| formula | symmetry | theory | ε_2 at 0.5 eV excluding the intraband (Drude) term | ε_2 at 0.75 eV excluding the intraband (Drude) term | ε_2 at 1 eV excluding the intraband (Drude) term | ε_2 at 1.25 eV excluding the intraband (Drude) term | ε_2 at 1.5 eV excluding the intraband (Drude) term | ε_2 at 2 eV excluding the intraband (Drude) term |
|---|---|---|---|---|---|---|---|---|
| LaSbP2 | Cm | r²SCAN | 11 | 9.6 | 11 | 13 | 19 | 14 |
| Tl2CdMoF6 | Fm-3m | r2SCAN+U | 0.00 | 1.0 | 14 | 3.5 | 1.4 | 1.8 |
| ErAlGe | Cmcm | r²SCAN | 21 | 20 | 29 | 25 | 21 | 23 |
| BaPd2BiAs | P21/m | r²SCAN | 49 | 34 | 30 | 26 | 15 | 8.4 |